Crystal & Space group & Theory & Result \\
\hline
NbBr4 (niobium tetrabromide) & #12 & r2SCAN+rVV10 & first moment of the normalized niobium partial phonon density of states 188 cm^-1; first moment of the normalized bromine partial phonon density of states 123 cm^-1 \\
TeO3 (tellurium trioxide) & #12 & r2SCAN+rVV10 & first moment of the normalized tellurium partial phonon density of states 246 cm^-1; first moment of the normalized oxygen partial phonon density of states 484 cm^-1 \\
PbO & Pmn21 & r2SCAN+rVV10 & first moment of the normalized lead partial phonon density of states 88 cm^-1; first moment of the normalized oxygen partial phonon density of states 321 cm^-1 \\
CH10AlFN2O6P2 & #63 & r2SCAN+rVV10 & first moment of the normalized nitrogen partial phonon density of states 624 cm^-1; first moment of the normalized hydrogen partial phonon density of states 1710 cm^-1; first moment of the normalized aluminum partial phonon density of states 425 cm^-1; first moment of the normalized carbon partial phonon density of states 783 cm^-1; first moment of the normalized phosphorus partial phonon density of states 620 cm^-1; first moment of the normalized oxygen partial phonon density of states 516 cm^-1 \\
ScYCF2 & #156 & DFT (r2SCAN) & first moment of the normalized yttrium partial phonon density of states 186 cm^-1; first moment of the normalized scandium partial phonon density of states 225 cm^-1; first moment of the normalized carbon partial phonon density of states 483 cm^-1; first moment of the normalized fluorine partial phonon density of states 283 cm^-1 \\
Pb2Sb2O7 (Naples yellow) & #46 & DFT (r2SCAN) & first moment of the normalized lead partial phonon density of states 76 cm^-1; first moment of the normalized antimony partial phonon density of states 233 cm^-1; first moment of the normalized oxygen partial phonon density of states 411 cm^-1 \\
In2Zn3Se6 & #146 & r2SCAN+rVV10 & first moment of the normalized zinc partial phonon density of states 142 cm^-1; first moment of the normalized indium partial phonon density of states 127 cm^-1; first moment of the normalized selenium partial phonon density of states 152 cm^-1 \\
SnMnTl2Te4 & #121 & r2SCAN+rVV10 & first moment of the normalized thallium partial phonon density of states 37 cm^-1; first moment of the normalized manganese partial phonon density of states 141 cm^-1; first moment of the normalized tin partial phonon density of states 128 cm^-1; first moment of the normalized tellurium partial phonon density of states 89 cm^-1 \\
ordered Mg0.5Cd0.5Te0.5Se0.5 & #9 & r2SCAN+rVV10 & first moment of the normalized magnesium partial phonon density of states 239 cm^-1; first moment of the normalized cadmium partial phonon density of states 96 cm^-1; first moment of the normalized tellurium partial phonon density of states 103 cm^-1; first moment of the normalized selenium partial phonon density of states 138 cm^-1 \\
CrFeP & Pnma & DFT (r2SCAN) & average phonon frequency 294 cm^-1; Debye characteristic temperature from the first moment of the phonon spectrum 563 K; largest gap in the phonon spectrum 16 cm^-1; zero-point energy 54.6 meV/atom; specific heat at constant volume at 298 K 0.452 J/(g K) \\
HfSnO4 & I41md & DFT (r2SCAN) & first moment of the normalized hafnium partial phonon density of states 155 cm^-1; first moment of the normalized tin partial phonon density of states 211 cm^-1; first moment of the normalized oxygen partial phonon density of states 452 cm^-1 \\
CuAgF3 & #2 & DFT (r2SCAN) & first moment of the normalized silver partial phonon density of states 78 cm^-1; first moment of the normalized copper partial phonon density of states 213 cm^-1; first moment of the normalized fluorine partial phonon density of states 255 cm^-1 \\
ordered MoSe0.5S1.5 & #156 & r2SCAN+rVV10 & first moment of the normalized molybdenum partial phonon density of states 243 cm^-1; first moment of the normalized selenium partial phonon density of states 196 cm^-1; first moment of the normalized sulfur partial phonon density of states 317 cm^-1 \\
Pt3Ni & #123 & DFT (r2SCAN) & first moment of the normalized nickel partial phonon density of states 200 cm^-1; first moment of the normalized platinum partial phonon density of states 119 cm^-1 \\
B2 ScPt & Pm-3m & DFT (r2SCAN) & first moment of the normalized scandium partial phonon density of states 203 cm^-1; first moment of the normalized platinum partial phonon density of states 54 cm^-1 \\
NbMgLa2O6 & #14 & DFT (r2SCAN) & first moment of the normalized lanthanum partial phonon density of states 125 cm^-1; first moment of the normalized magnesium partial phonon density of states 335 cm^-1; first moment of the normalized niobium partial phonon density of states 238 cm^-1; first moment of the normalized oxygen partial phonon density of states 380 cm^-1 \\
V2CaO4 & #14 & r2SCAN+U & first moment of the normalized calcium partial phonon density of states 240 cm^-1; first moment of the normalized vanadium partial phonon density of states 293 cm^-1; first moment of the normalized oxygen partial phonon density of states 442 cm^-1 \\
Hf3NiPd3As4 & Pm & DFT (r2SCAN) & average phonon frequency 148 cm^-1; Debye characteristic temperature from the first moment of the phonon spectrum 285 K; largest gap in the phonon spectrum 8 cm^-1; zero-point energy 27.6 meV/atom; specific heat at constant volume at 298 K 0.215 J/(g K) \\
ε1-copper germanide & - & DFT (r2SCAN) & first moment of the normalized copper partial phonon density of states 143 cm^-1; first moment of the normalized germanium partial phonon density of states 155 cm^-1 \\
CeNF & P4/nmm & DFT (r2SCAN) & first moment of the normalized cerium partial phonon density of states 158 cm^-1; first moment of the normalized nitrogen partial phonon density of states 439 cm^-1; first moment of the normalized fluorine partial phonon density of states 233 cm^-1 \\
ordered Mg0.5Zn0.5SnAs2 & #82 & r2SCAN+rVV10 & first moment of the normalized magnesium partial phonon density of states 254 cm^-1; first moment of the normalized zinc partial phonon density of states 142 cm^-1; first moment of the normalized tin partial phonon density of states 135 cm^-1; first moment of the normalized arsenic partial phonon density of states 167 cm^-1 \\
PtBaSi & #198 & DFT (r2SCAN) & first moment of the normalized barium partial phonon density of states 88 cm^-1; first moment of the normalized platinum partial phonon density of states 101 cm^-1; first moment of the normalized silicon partial phonon density of states 293 cm^-1 \\
CdSiN2 & Pna21 & DFT (r2SCAN) & first moment of the normalized cadmium partial phonon density of states 130 cm^-1; first moment of the normalized silicon partial phonon density of states 517 cm^-1; first moment of the normalized nitrogen partial phonon density of states 605 cm^-1 \\
C6H6AgClO4 & #63 & r2SCAN+rVV10 & first moment of the normalized silver partial phonon density of states 63 cm^-1; first moment of the normalized hydrogen partial phonon density of states 1673 cm^-1; first moment of the normalized carbon partial phonon density of states 824 cm^-1; first moment of the normalized oxygen partial phonon density of states 465 cm^-1; first moment of the normalized chlorine partial phonon density of states 635 cm^-1 \\
Mn2Zn4K2Si4O15 & #44 & r2SCAN+U & first moment of the normalized potassium partial phonon density of states 134 cm^-1; first moment of the normalized zinc partial phonon density of states 186 cm^-1; first moment of the normalized manganese partial phonon density of states 208 cm^-1; first moment of the normalized silicon partial phonon density of states 587 cm^-1; first moment of the normalized oxygen partial phonon density of states 479 cm^-1 \\
ordered In0.5Al0.5S & #12 & r2SCAN+rVV10 & first moment of the normalized indium partial phonon density of states 82 cm^-1; first moment of the normalized aluminum partial phonon density of states 338 cm^-1; first moment of the normalized sulfur partial phonon density of states 249 cm^-1 \\
MnCu3Se4 & #121 & DFT (r2SCAN) & first moment of the normalized copper partial phonon density of states 135 cm^-1; first moment of the normalized manganese partial phonon density of states 179 cm^-1; first moment of the normalized selenium partial phonon density of states 142 cm^-1 \\
Li2CuP2O7 (lithium copper pyrophosphate) & #15 & DFT (r2SCAN) & first moment of the normalized lithium partial phonon density of states 424 cm^-1; first moment of the normalized copper partial phonon density of states 210 cm^-1; first moment of the normalized phosphorus partial phonon density of states 640 cm^-1; first moment of the normalized oxygen partial phonon density of states 523 cm^-1 \\
KGaH4 (potassium gallium hydride) & #62 & DFT (r2SCAN) & first moment of the normalized potassium partial phonon density of states 96 cm^-1; first moment of the normalized gallium partial phonon density of states 121 cm^-1; first moment of the normalized hydrogen partial phonon density of states 1008 cm^-1 \\
IrFe7 & #229 & DFT (r2SCAN) & first moment of the normalized iron partial phonon density of states 219 cm^-1; first moment of the normalized iridium partial phonon density of states 147 cm^-1 \\
SnCrBiO6 & #102 & r2SCAN+U & average phonon frequency 373 cm^-1; Debye characteristic temperature from the first moment of the phonon spectrum 715 K; largest gap in the phonon spectrum 94 cm^-1; zero-point energy 69.4 meV/atom; specific heat at constant volume at 298 K 0.354 J/(g K) \\
Ba2YScS5 & Cmc21 & r2SCAN+rVV10 & first moment of the normalized barium partial phonon density of states 92 cm^-1; first moment of the normalized yttrium partial phonon density of states 144 cm^-1; first moment of the normalized scandium partial phonon density of states 222 cm^-1; first moment of the normalized sulfur partial phonon density of states 217 cm^-1 \\